| Formula | Symmetry | Case | Functional | Remark | Result |
|---|---|---|---|---|---|
| CsKMnF<sub>4</sub> | I4mm, tetragonal | - | r2SCAN | - | hole mass (harmonic mean over directions) 1.276 m_e; largest spin moment on one atom 4.611 μB |
| ZrSn<sub>2</sub>S<sub>5</sub>Se | P3m1, trigonal | - | r2SCAN | - | hole mass (harmonic mean over directions) 0.607 m_e |
| LaCo<sub>3</sub>B<sub>4</sub>O<sub>12</sub> | R32, rhombohedral | under biaxial strain of +2% in the (0001) plane | LAK | - | hole mass (harmonic mean over directions) 2.461 m_e |
| K<sub>2</sub>SnGeO<sub>4</sub> | C2, monoclinic | - | PBEsol | - | hole mass (harmonic mean over directions) 4.763 m_e |
| Mg2CdZn2O5 | R3m | +1.5% uniaxial strain along [0001] | r2SCAN | - | hole mass (harmonic mean over directions) 0.905 m_e; energy relative to the unstrained cell 1.636 meV/atom; uniaxial stress, positive in tension 2.870 GPa |
| alpha-Ga2O3 | R-3c | - | AM05 | - | hole mass (harmonic mean over directions) 1.363 m_e |
| cubic K<sub>2</sub>SnBr<sub>6</sub> | - | 2 GPa | LDA | doubtful | hole mass (harmonic mean over directions) 0.781 m_e |
| Al2NP | P-6m2 | - | optB88-vdW | - | hole mass (harmonic mean over directions) 1.329 m_e |